* O2 adsorbed on Al/Cu-terminated η2-CuAl(001) (axes b < c < a): rev-vdW-DF2 (remark: this method missed its lab check on binding energies; some starts fell apart, so it may be short-lived) harmonic-oscillator adsorption free energy at 10 Pa, 200 °C -2.27 eV, harmonic-oscillator adsorption free energy at 10 Pa, 300 °C -2.03 eV, harmonic-oscillator adsorption free energy at 10 Pa, 400 °C -1.79 eV
* Ge–O bond cleavage in Ge(OGeH3)(OH)2-OGeH3 (a cluster model of GeO2) by H3PO4 in aqueous solution, associative attack at 1 molar etchant, with 3 more water molecules included explicitly: ωB97M-V/C-PCM//B3LYP-D4 (remark: this method missed its lab check) ΔG‡(25 °C, largest rise from reactants or any earlier minimum) 25.1 kJ mol⁻¹, log₁₀(k_TST/s⁻¹) per bond (25 °C, [etchant] = 1 M) 8.4
* the second transition state in the aqueous cleavage of the Si-O bond of Si(OH)2F-OSi(OH)3 (a cluster model of SiO2) by acid hydrolysis with H3O⁺, no further explicit waters, etchant at 1 mol/L, associative path; at this point: Si-O breaks and H transfer: ωB97M-V/SMD//B3LYP-D4 Si-O Wiberg bond order (bond to the leaving group) 0.19, IAO atomic charge at the Si centre 2.01 e, partial charge on the leaving oxygen from intrinsic atomic orbital analysis -0.86 e
* a-SiO2 (4.1 OH/nm²), etch step (*O)SiF3 + Cl2(g) → *OCl + SiClF3(g) (Cl2 breaking the last Si-O back bond; once the site has reacted with 2 HF), scission of the 1.60 Å bond at the Si with starting bonds Si-F 1.56, 1.57, 1.57 Å and Si-O 1.60 Å, in-plane cell area 1.45 nm²: r2SCAN+rVV10 (remark: one patch of a glass that a learned potential made; one site of one small amorphous model; the surface is metastable, as it has a lower form) zero-point contribution to the adsorption energy of the reactant 0.01 eV, vibrational zero-point energy of the separated products relative to that of the separated reactants -0.02 eV